Relaxed structures from a DFT study of these cases:
- an O vacancy with added NH near the interface of amorphous Al2O3 on amorphous In3GaZn2O8
- an O vacancy near the interface of amorphous Al2O3 on amorphous In3GaZn2O8

They can include metastable forms and reference structures, such as a clean host or a free molecule. Learned potentials proposed many of the starting structures, and made any amorphous part.

A periodic cell (Al52Ga10HIn30NO157Zn20, charge +6), relaxed in r2SCAN:
271
Lattice="11 0 0 0 11 0 0 0 26.1985" pbc="T T T"
O 0.349 9.999 0.29
In 8.31 3.459 0.424
O 5.534 7.127 0.429
O 7.6 9.422 0.366
In 2.628 3.781 0.596
Zn 3.598 0.34 0.715
Zn 6.858 0.168 0.769
O 9.095 5.221 1.044
Ga 5.834 5.295 0.973
O 6.12 3.243 1.13
In 0.012 6.017 1.146
In 3.512 7.415 1.101
O 1.373 7.647 1.196
In 9.457 9.048 1.189
O 3.955 5.202 1.393
Zn 0.133 2.503 1.632
O 3.316 9.683 1.737
O 9.283 2.275 1.818
O 3.385 2.056 1.901
Zn 1.391 9.611 1.99
O 1.036 4.172 2.228
O 5.878 0.105 2.507
O 9.764 7.425 2.541
O 0.907 0.856 2.573
In 5.492 2.158 2.756
O 6.581 5.69 2.764
Zn 8.563 5.76 2.834
O 9.007 10.427 2.762
O 4.056 7.287 3.144
Ga 2.407 1.585 3.42
Zn 4.325 5.186 3.351
In 4.495 9.476 3.455
Ga 10.478 0.131 3.589
Zn 9.037 2.699 3.664
O 0.428 9.473 3.774
O 7.299 1.926 3.962
O 9.589 4.507 4.144
O 4.823 3.475 4.213
O 6.306 8.919 4.211
In 7.405 10.696 4.248
In 0.757 4.506 4.304
Ga 10.297 7.904 4.332
O 3.337 0.258 4.376
Zn 2.544 7.177 4.392
O 0.672 6.642 4.496
In 6.497 6.893 4.617
O 2.823 5.287 4.74
O 10.187 1.461 4.816
O 1.823 2.652 4.83
O 8.63 7.157 5.057
Zn 1.835 9.961 5.087
O 3.282 8.741 5.268
In 6.511 2.76 5.689
O 6.888 4.884 5.739
O 8.776 10.156 5.83
Zn 4.385 0.437 6.024
O 6.353 0.474 6.04
In 3.383 3.811 5.96
In 8.983 5.018 6.127
O 10.756 8.3 6.309
Zn 1.281 1.647 6.497
O 5.462 7.01 6.466
O 4.643 2.326 6.621
Zn 0.652 6.579 6.637
O 1.037 10.754 6.606
In 9.467 0.907 6.727
O 0.133 4.72 6.676
O 8.39 2.865 6.841
In 8.725 8.361 7.015
In 4.021 8.215 7.209
Zn 6 5.428 7.412
O 2.228 2.984 7.584
O 9.029 6.378 7.708
O 1.943 7.678 7.656
Ga 0.708 9.267 7.702
O 4.331 10.292 7.678
In 6.448 10.837 8.095
O 10.952 1.654 8.153
O 4.25 4.778 8.152
O 7.105 8.836 8.284
O 8.413 0.595 8.561
In 4.103 2.652 8.623
In 0.42 3.689 8.567
O 10.103 9.21 8.827
In 7.868 2.78 8.905
O 5.971 1.764 9.025
O 6.829 4.706 9.093
O 1.676 9.806 9.3
Zn 1.116 0.702 9.445
Zn 8.546 5.629 9.374
Zn 2.141 7.696 9.623
O 4.074 7.967 9.591
O 9.579 3.932 9.733
In 3.701 10.222 9.759
O 2.962 1.288 9.93
In 4.857 5.268 10.113
Ga 10.13 8.148 10.336
In 6.737 8.376 10.256
O 5.8 10.318 10.283
In 9.325 0.148 10.359
O 1.607 3.882 10.353
O 0.601 7.067 10.556
O 8.564 7.175 10.587
O 4.53 3.306 10.758
O 8.02 1.807 10.949
Zn 6.018 1.922 11.041
O 0.097 0.962 11.123
Ga 2.816 2.746 11.174
O 6.024 6.589 11.206
O 9.681 9.475 11.623
In 1.163 5.439 11.735
O 3.264 5.907 11.675
In 9.29 3.15 11.867
O 3.46 9.667 11.887
In 4.369 7.694 11.99
Zn 7.781 6.354 12.281
Zn 5.317 10.519 12.273
O 6.136 8.833 12.558
O 5.298 1.332 12.75
O 2.248 1.704 12.705
O 10.837 4.171 12.668
O 7.88 4.505 12.721
Ga 0.42 0.941 12.977
O 2.976 3.693 13.177
O 9.817 1.629 13.413
Ga 9.783 8.854 13.382
O 8.438 7.591 13.634
O 0.508 8.2 13.643
In 2.316 9.329 13.572
N 2.477 2.597 13.782
Zn 3.271 5.607 13.862
O 3.542 7.565 13.919
O 1.205 5.652 14.051
O 1.139 10.885 14.306
Ga 6.046 1.418 14.4
H 3.153 2.183 14.45
Al 7.914 4.185 14.448
O 1.298 2.723 14.472
Al 0.162 4.243 14.46
In 6.906 8.75 14.531
O 7.504 2.486 14.623
O 9.337 9.932 14.829
Al 0.703 7.07 15.014
O 6.422 10.691 14.993
O 9.529 4.305 15.15
In 9.134 1.12 15.312
O 7.236 5.582 15.363
O 2.986 9.409 15.578
O 4.023 5.755 15.736
O 10.183 7.312 15.853
Al 3.643 7.715 15.886
O 5.593 7.695 15.888
O 5.21 1.595 16.056
Al 1.741 10.53 16.127
Al 8.644 6.471 16.222
O 1.966 6.949 16.181
Al 5.699 5.816 16.347
Al 9.722 9.039 16.349
O 2.996 3.499 16.351
O 0.681 4.391 16.398
O 10.546 2.15 16.535
Al 2.411 5.202 16.615
O 8.071 8.237 16.615
Al 1.357 2.634 16.65
Al 6.207 0.251 16.837
O 2.122 1.08 16.753
O 8.067 0.295 16.915
O 0.284 9.749 16.875
Al 4.496 2.884 17.051
Al 9.831 3.766 17.076
O 5.708 4.179 17.187
O 8.169 2.976 17.529
O 8.92 5.307 17.51
Al 6.457 8.221 17.509
O 5.489 9.777 17.456
O 6.605 6.378 17.881
O 3.873 7.713 17.85
Al 7.301 4.464 18.007
O 2.608 10.218 18.18
Al 8.036 1.417 18.299
O 2.473 5.31 18.381
Al 4.08 9.362 18.427
O 4.05 2.092 18.533
O 6.358 1.019 18.613
O 1.421 2.64 18.587
Al 0.883 9.612 18.631
Al 2.525 1.059 18.72
O 10.261 3.574 18.969
Al 2.76 6.931 19.029
Al 1.178 4.381 19.244
O 1.366 7.99 19.159
O 6.792 8.454 19.241
O 10.179 9.126 19.2
O 0.805 0.281 19.414
O 9.301 0.977 19.418
Al 10.868 1.914 19.419
O 0.111 5.762 19.501
Al 7.22 6.746 19.669
O 7.531 4.695 19.766
Al 5.073 1.527 19.908
Al 9.459 5.041 19.866
O 8.941 6.805 19.942
Al 10.673 7.46 19.896
O 4.512 9.343 20.15
Al 9.434 10.359 20.203
O 3.343 0.776 20.43
Al 6.296 9.685 20.47
O 3.497 6.698 20.637
O 5.92 2.819 20.933
O 1.922 4.224 20.899
O 6 6.306 20.88
O 7.965 10.026 20.997
O 5.814 0.361 21.132
O 0.451 1.946 21.134
Al 6.194 4.566 21.279
Al 0.913 0.217 21.359
O 1.904 9.745 21.416
Al 3.631 10.259 21.455
O 9.826 4.627 21.564
O 0.075 7.448 21.633
Al 2.947 5.424 21.707
Al 4.916 7.443 21.75
O 10.348 10.477 21.679
Al 1.37 3.033 22.084
O 6.18 8.728 22.051
Al 6.592 1.641 22.201
O 4.381 4.527 22.278
Al 1.626 8.137 22.368
Al 0.058 5.753 22.48
O 3.54 8.428 22.574
O 8.216 2.287 22.672
Al 7.627 9.544 22.665
O 7.198 4.815 22.794
O 1.842 6.29 22.773
O 2.737 2.364 23.011
Al 8.849 4.09 22.962
O 4.017 10.918 23.177
O 1.002 0.4 23.291
O 0.596 4.006 23.272
Al 10.499 10.046 23.378
O 7.098 0.071 23.515
Al 4.166 3.265 23.48
O 9.04 8.911 23.502
O 5.592 2.209 23.648
O 5.096 6.729 23.565
O 9.775 5.854 23.738
Al 2.622 0.77 23.795
O 0.748 8.817 23.882
Al 6.513 5.808 24.107
Al 8.568 1.479 24.241
Al 4.128 8.089 24.207
Al 5.441 10.931 24.27
Al 9.251 7.365 24.405
O 9.886 0.319 24.59
O 9.364 3.322 24.623
O 7.526 7.137 24.782
O 5.399 9.21 24.834
Al 0.109 3.741 24.909
O 4.036 3.336 25.267
Al 0.524 0.547 25.439
O 6.466 4.624 25.441
O 2.825 8.015 25.36
O 2.334 0.453 25.473
Al 5.737 2.615 25.558
Al 1.029 8.392 25.628
O 7.487 1.765 25.652
O 5.209 0.78 25.85
O 10.277 7.672 25.84
Al 6.569 8.254 25.787
O 0.535 2.285 25.892
O 1.038 4.898 25.865

A periodic cell (Al52Ga10HIn30NO157Zn20, charge +4), relaxed in r2SCAN:
271
Lattice="11 0 0 0 11 0 0 0 26.1985" pbc="T T T"
O 0.345 10.048 0.23
O 7.564 9.463 0.27
In 8.25 3.519 0.399
O 5.465 7.114 0.387
In 2.573 3.723 0.624
Zn 3.635 0.316 0.747
Zn 6.952 0.23 0.799
O 9.202 5.2 0.984
Ga 5.728 5.273 0.981
O 6.052 3.23 1.125
In 3.464 7.437 1.109
In 9.427 9.108 1.084
O 1.334 7.72 1.168
O 3.864 5.2 1.402
In 0.086 6.024 1.413
Zn 0.075 2.426 1.631
O 9.212 2.237 1.7
O 3.293 9.659 1.728
O 3.327 2.023 1.893
Zn 1.36 9.709 1.963
O 1.054 3.982 2.281
O 5.865 0.123 2.428
O 9.463 7.488 2.407
O 0.884 0.792 2.561
O 8.871 10.523 2.583
O 6.505 5.7 2.696
Zn 8.441 5.748 2.691
In 5.37 2.141 2.755
O 3.995 7.251 3.161
Zn 4.143 5.17 3.388
Ga 10.344 0.117 3.501
Ga 2.365 1.54 3.451
Zn 8.9 2.738 3.517
O 0.575 6.515 3.639
O 0.246 9.445 3.629
In 4.306 9.469 3.55
O 7.189 1.977 3.931
O 9.433 4.527 4.002
Ga 10.206 7.748 4.113
In 7.282 10.714 4.128
O 4.713 3.504 4.201
Zn 2.334 7.114 4.245
O 6.158 8.951 4.242
O 3.537 0.353 4.283
In 0.639 4.44 4.318
In 6.385 6.905 4.549
O 10.066 1.518 4.626
O 2.665 5.289 4.811
O 1.781 2.563 4.883
O 8.53 7.14 5.004
O 2.971 8.688 5.206
Zn 1.214 9.491 5.327
In 6.344 2.877 5.611
O 8.826 10.194 5.593
O 6.826 4.992 5.672
O 10.845 8.128 5.917
Zn 4.321 0.494 6.023
O 6.354 0.536 6.002
In 8.938 5.046 6.025
In 3.164 3.84 6.101
O 0.077 4.807 6.343
O 5.23 6.981 6.338
In 9.14 1.071 6.472
Zn 1.203 1.543 6.489
O 4.54 2.372 6.623
O 8.165 2.99 6.79
In 8.845 8.431 6.796
O 1.355 10.62 6.836
Zn 0.374 6.564 7.032
In 3.843 8.233 7.103
Zn 5.868 5.465 7.317
O 10.685 1.709 7.628
O 9.334 6.474 7.649
O 4.31 10.291 7.63
O 2.117 2.881 7.717
O 1.763 7.744 7.891
O 7.169 8.83 7.992
In 6.412 10.831 8.012
O 4.171 4.737 8.104
Ga 0.894 9.461 8.148
O 8.308 0.637 8.423
In 4.024 2.598 8.659
O 10.143 9.248 8.793
In 7.771 2.817 8.877
O 5.917 1.748 9.042
In 0.364 3.065 8.973
O 6.82 4.852 8.971
Zn 8.641 5.638 9.233
O 4.28 7.964 9.298
O 9.51 3.919 9.721
Zn 2.279 7.481 9.824
In 6.545 8.132 9.808
O 1.752 9.698 9.799
In 3.841 10.164 9.751
O 3.133 1.187 9.985
In 4.779 5.288 10.038
In 9.261 0.133 10.161
O 5.947 10.142 10.236
Ga 10.095 8.133 10.306
O 8.477 7.226 10.431
O 10.779 1.486 10.512
O 1.694 3.781 10.462
Zn 1.351 0.409 10.625
O 0.47 6.962 10.565
O 4.543 3.348 10.784
O 7.964 1.777 10.937
Zn 6.009 2.002 11.067
O 3.116 6.233 11.238
O 5.999 6.56 11.182
Ga 2.883 2.637 11.355
O 9.837 9.558 11.543
In 1.141 5.366 11.734
In 9.41 2.993 11.81
O 3.634 9.58 11.92
Zn 7.85 6.399 12.17
In 4.504 7.64 12.178
Zn 5.542 10.452 12.221
O 2.029 1.246 12.299
O 7.995 4.517 12.604
O 5.344 1.262 12.756
O 10.916 4.016 12.756
O 6.176 8.773 12.78
O 3.059 3.763 13.063
Ga 9.906 8.914 13.307
O 9.98 1.5 13.425
Ga 0.763 1.329 13.597
O 8.61 7.585 13.55
O 0.654 8.332 13.643
In 2.459 9.486 13.612
H 3.143 2.014 13.854
Zn 3.267 5.518 14.002
O 1.23 5.678 14.024
O 3.502 7.459 13.966
N 2.977 2.969 14.197
Al 7.96 4.222 14.324
Ga 6.083 1.432 14.411
Al 0.22 4.279 14.541
O 7.581 2.513 14.562
O 1.512 2.812 14.61
In 7.097 8.749 14.61
O 1.319 10.918 14.6
O 9.412 9.895 14.828
Al 0.834 7.142 14.957
O 6.61 10.749 15.023
O 9.538 4.615 15.092
In 9.119 1.061 15.287
O 7.23 5.561 15.293
O 3.131 9.388 15.629
O 4.06 5.727 15.817
O 10.304 7.296 15.798
Al 3.72 7.683 15.918
O 5.65 7.666 15.912
Al 8.844 6.27 15.998
O 5.286 1.598 16.093
O 2.019 6.955 16.204
Al 9.822 8.97 16.33
Al 1.892 10.491 16.308
O 10.562 2.253 16.4
Al 5.762 5.799 16.355
O 0.683 4.448 16.468
O 8.154 8.178 16.562
Al 1.409 2.675 16.685
O 2.996 3.565 16.663
Al 2.43 5.247 16.747
Al 6.295 0.252 16.855
O 2.116 1.103 16.907
O 0.347 9.697 16.946
O 8.155 0.3 16.975
Al 4.538 2.878 17.095
Al 9.869 3.768 17.174
O 5.769 4.159 17.198
O 5.57 9.764 17.442
O 8.94 5.31 17.49
Al 6.553 8.186 17.496
O 8.211 2.973 17.562
O 6.62 6.355 17.922
O 3.906 7.713 17.89
Al 7.343 4.479 18.019
O 2.64 10.193 18.185
Al 8.084 1.423 18.346
Al 4.149 9.369 18.406
O 2.474 5.379 18.5
O 4.107 2.058 18.573
O 6.416 0.993 18.654
O 1.417 2.671 18.686
Al 0.896 9.61 18.704
Al 2.544 1.091 18.778
O 10.248 3.564 19.025
Al 2.805 6.988 19.103
O 1.386 7.999 19.241
O 6.837 8.454 19.239
Al 1.196 4.412 19.314
O 10.203 9.126 19.274
O 0.843 0.291 19.474
O 9.344 0.988 19.472
Al 10.9 1.93 19.512
O 0.087 5.764 19.511
Al 7.233 6.742 19.682
O 7.565 4.683 19.788
Al 5.113 1.513 19.94
Al 9.461 5.04 19.928
Al 10.676 7.456 19.942
O 8.943 6.803 20.011
O 4.537 9.37 20.137
Al 9.461 10.37 20.251
O 3.354 0.782 20.472
Al 6.322 9.685 20.465
O 3.529 6.719 20.7
O 6.015 6.296 20.89
O 5.945 2.811 20.954
O 1.899 4.267 20.979
O 7.98 10.042 21.017
O 5.826 0.351 21.157
O 0.462 1.958 21.218
Al 6.204 4.557 21.298
Al 0.941 0.23 21.429
O 1.922 9.755 21.447
Al 3.658 10.258 21.478
O 9.869 4.61 21.607
O 0.098 7.43 21.669
O 10.37 10.495 21.726
Al 2.964 5.447 21.761
Al 4.944 7.436 21.78
O 6.201 8.716 22.04
Al 6.597 1.63 22.243
Al 1.361 3.066 22.165
O 4.395 4.528 22.284
Al 1.64 8.157 22.399
Al 0.086 5.761 22.541
O 3.569 8.455 22.582
O 8.221 2.298 22.683
Al 7.619 9.555 22.68
O 7.204 4.827 22.81
O 1.874 6.322 22.831
O 2.75 2.381 23.028
Al 8.854 4.11 22.989
O 4.037 10.937 23.186
O 1.031 0.419 23.352
O 0.631 4.061 23.361
Al 10.477 10.039 23.418
O 7.072 0.073 23.511
Al 4.173 3.284 23.503
O 9.027 8.909 23.502
O 5.086 6.715 23.561
O 5.598 2.246 23.656
Al 2.664 0.796 23.829
O 9.757 5.86 23.753
O 0.75 8.835 23.878
Al 6.506 5.809 24.127
Al 4.109 8.065 24.222
Al 8.599 1.539 24.266
Al 5.442 10.902 24.298
Al 9.228 7.367 24.427
O 9.881 0.347 24.582
O 9.367 3.341 24.626
O 7.502 7.143 24.788
O 5.371 9.189 24.822
Al 0.087 3.83 24.998
O 4.023 3.351 25.279
O 2.796 8.004 25.346
Al 0.556 0.584 25.397
O 2.37 0.498 25.501
O 6.463 4.638 25.462
O 7.471 1.791 25.633
Al 5.706 2.586 25.572
Al 0.997 8.392 25.632
O 5.204 0.776 25.838
O 10.254 7.731 25.809
Al 6.53 8.252 25.796
O 0.55 2.319 25.878
O 1.014 4.957 25.982

A periodic cell (Al52Ga10HIn30NO157Zn20, charge +5, net moment 1 μB), relaxed in r2SCAN:
271
Lattice="11 0 0 0 11 0 0 0 26.1985" pbc="T T T"
O 0.323 10.043 0.227
O 7.545 9.459 0.277
In 8.241 3.512 0.388
O 5.457 7.111 0.401
In 2.555 3.72 0.616
Zn 3.614 0.302 0.726
Zn 6.92 0.226 0.777
O 9.169 5.196 1.005
Ga 5.716 5.269 0.979
O 6.037 3.231 1.129
In 3.448 7.426 1.099
In 9.41 9.104 1.078
O 1.318 7.716 1.171
O 3.851 5.193 1.396
In 0.056 6.031 1.397
Zn 0.061 2.422 1.611
O 9.201 2.223 1.69
O 3.283 9.653 1.722
O 3.323 2.011 1.886
Zn 1.347 9.693 1.95
O 1.04 3.966 2.282
O 5.859 0.097 2.437
O 9.447 7.488 2.418
O 0.867 0.773 2.534
O 8.866 10.508 2.592
In 5.362 2.122 2.744
O 6.472 5.685 2.728
Zn 8.414 5.752 2.701
O 3.986 7.248 3.152
Ga 2.347 1.504 3.416
Zn 4.163 5.178 3.37
Ga 10.342 0.111 3.487
Zn 8.899 2.739 3.496
In 4.315 9.456 3.527
O 0.569 6.512 3.646
O 0.244 9.44 3.636
O 7.189 1.972 3.916
O 9.415 4.523 4.014
Ga 10.209 7.748 4.113
In 7.284 10.689 4.111
O 4.706 3.493 4.204
Zn 2.335 7.102 4.236
O 3.515 0.332 4.274
In 0.621 4.438 4.305
O 6.143 8.934 4.29
O 10.071 1.515 4.617
In 6.38 6.891 4.585
O 2.661 5.273 4.798
O 1.752 2.517 4.857
O 8.536 7.128 5.024
O 2.995 8.668 5.205
Zn 1.243 9.482 5.305
In 6.375 2.873 5.594
O 8.813 10.184 5.606
O 6.821 4.983 5.713
O 10.87 8.124 5.931
Zn 4.312 0.464 6
O 6.333 0.519 5.959
In 3.18 3.732 5.958
In 8.945 5.046 6.038
In 9.151 1.08 6.449
O 0.083 4.776 6.351
O 5.234 6.943 6.398
Zn 1.197 1.503 6.478
O 4.576 2.353 6.613
O 8.183 2.992 6.804
In 8.866 8.416 6.794
O 1.446 10.597 6.824
Zn 0.405 6.545 7.013
In 3.87 8.241 7.099
Zn 5.874 5.429 7.372
O 4.329 10.284 7.644
O 10.707 1.594 7.683
O 2.139 2.874 7.667
O 9.375 6.474 7.66
O 1.831 7.723 7.886
In 6.437 10.775 7.925
O 7.209 8.795 8.034
Ga 0.978 9.44 8.129
O 4.231 4.685 8.28
O 8.284 0.627 8.358
In 4.043 2.579 8.613
O 10.222 9.275 8.793
In 7.786 2.821 8.899
In 0.406 3.063 8.932
O 6.877 4.848 9.027
O 5.923 1.776 9.085
Zn 8.702 5.639 9.249
O 4.348 8.011 9.411
O 9.567 3.903 9.706
Zn 2.36 7.457 9.813
O 1.828 9.668 9.798
In 3.91 10.163 9.794
In 9.483 0.136 9.949
In 6.635 8.203 9.911
O 3.181 1.194 9.967
In 4.9 5.286 10.124
O 6.01 10.244 10.206
Ga 10.167 8.146 10.317
O 1.782 3.788 10.444
O 8.55 7.241 10.443
O 10.93 1.503 10.484
O 0.537 6.958 10.509
Zn 1.376 0.287 10.709
O 8.161 1.654 10.843
Zn 6.33 1.098 10.905
O 4.489 3.413 11.116
O 6.069 6.586 11.242
Ga 2.807 2.515 11.285
O 3.172 6.217 11.279
O 9.958 9.594 11.511
H 5.109 3.004 11.75
In 1.173 5.387 11.7
In 9.471 2.945 11.802
O 3.638 9.661 12.004
Zn 7.925 6.376 12.174
In 4.516 7.679 12.161
O 2.05 1.216 12.327
O 8.016 4.482 12.552
O 5.479 1.369 12.684
O 10.963 4.039 12.691
O 6.183 8.812 12.764
Zn 5.314 10.47 12.813
Ga 9.914 8.964 13.279
O 10.022 1.509 13.419
O 3.303 3.741 13.402
O 8.627 7.622 13.504
O 0.632 8.295 13.624
Ga 0.822 1.359 13.671
In 2.403 9.461 13.662
O 1.262 5.663 14.012
O 3.536 7.534 13.97
Zn 3.251 5.648 14.116
N 3.166 2.823 14.183
Al 7.98 4.255 14.283
Ga 6.124 1.537 14.413
Al 0.219 4.265 14.504
O 7.636 2.549 14.57
In 7.131 8.742 14.613
O 1.25 10.88 14.628
O 1.313 2.814 14.708
O 9.375 9.91 14.812
O 6.387 10.73 14.901
O 9.555 4.691 14.998
Al 0.796 7.122 14.951
In 9.181 1.099 15.294
O 7.232 5.586 15.256
O 3.123 9.413 15.657
O 10.281 7.307 15.794
O 4.064 5.79 15.881
O 5.66 7.698 15.913
Al 8.865 6.231 15.974
Al 3.724 7.722 15.97
O 5.282 1.669 16.066
O 2.001 6.967 16.18
Al 9.811 8.98 16.323
Al 1.877 10.508 16.336
Al 5.782 5.838 16.36
O 10.505 2.216 16.544
O 2.986 3.599 16.545
O 0.635 4.465 16.527
Al 1.371 2.684 16.632
O 8.144 8.233 16.564
Al 6.201 0.273 16.822
Al 2.383 5.264 16.765
O 8.041 0.339 16.867
O 2.111 1.127 16.903
O 0.321 9.711 16.955
Al 4.518 2.932 17.083
O 5.766 4.194 17.186
Al 9.864 3.751 17.274
O 5.529 9.776 17.434
O 8.924 5.294 17.466
Al 6.555 8.222 17.501
O 8.181 2.98 17.608
O 6.629 6.385 17.92
O 3.881 7.731 17.903
Al 7.327 4.49 18.035
O 2.615 10.21 18.186
Al 8.037 1.4 18.308
Al 4.123 9.387 18.424
O 2.47 5.376 18.509
O 6.366 0.984 18.63
O 4.084 2.123 18.559
O 1.398 2.689 18.678
Al 0.878 9.619 18.715
Al 2.525 1.129 18.767
O 10.222 3.568 19.086
Al 2.791 6.99 19.118
O 1.375 8.005 19.242
O 6.824 8.481 19.242
Al 1.177 4.415 19.324
O 10.189 9.126 19.28
O 9.315 0.959 19.419
O 0.824 0.3 19.477
Al 10.874 1.921 19.498
O 0.066 5.77 19.506
Al 7.221 6.765 19.689
O 7.55 4.711 19.799
Al 5.09 1.535 19.924
Al 10.665 7.461 19.948
Al 9.443 5.055 19.968
O 8.93 6.817 20.024
O 4.519 9.374 20.148
Al 9.435 10.367 20.248
O 3.36 0.796 20.438
Al 6.302 9.704 20.475
O 3.509 6.724 20.712
O 5.927 2.831 20.941
O 5.997 6.317 20.891
O 1.88 4.277 20.986
O 7.96 10.05 21.026
O 5.814 0.373 21.149
O 0.433 1.963 21.213
Al 6.185 4.577 21.299
Al 0.905 0.238 21.434
O 1.906 9.778 21.448
Al 3.64 10.28 21.47
O 9.857 4.623 21.632
O 0.091 7.432 21.673
O 10.341 10.496 21.726
Al 2.946 5.453 21.776
Al 4.922 7.452 21.783
O 6.176 8.735 22.049
Al 6.578 1.652 22.228
Al 1.338 3.069 22.16
O 4.381 4.534 22.29
Al 1.629 8.166 22.402
Al 0.078 5.768 22.562
O 3.545 8.465 22.585
O 8.201 2.306 22.681
Al 7.603 9.558 22.686
O 7.187 4.835 22.811
O 1.861 6.33 22.849
O 2.731 2.377 23.014
Al 8.833 4.111 23
O 4.021 10.946 23.178
O 1.002 0.427 23.355
O 0.626 4.064 23.366
Al 10.452 10.035 23.417
O 7.067 0.08 23.521
Al 4.151 3.282 23.497
O 9.007 8.903 23.507
O 5.067 6.726 23.564
O 5.579 2.246 23.651
Al 2.642 0.796 23.823
O 9.749 5.857 23.776
O 0.731 8.84 23.879
Al 6.482 5.811 24.127
Al 4.088 8.075 24.221
Al 8.56 1.515 24.254
Al 5.426 10.91 24.291
Al 9.207 7.364 24.434
O 9.854 0.339 24.583
O 9.349 3.337 24.63
O 7.482 7.14 24.794
O 5.351 9.197 24.828
Al 0.069 3.827 24.994
O 4 3.345 25.274
O 2.778 8.005 25.348
Al 0.534 0.58 25.384
O 2.349 0.487 25.493
O 6.44 4.633 25.459
O 7.448 1.791 25.633
Al 5.688 2.594 25.567
Al 0.98 8.391 25.628
O 5.188 0.779 25.838
O 10.238 7.721 25.818
Al 6.51 8.252 25.796
O 0.542 2.316 25.87
O 0.99 4.953 25.988
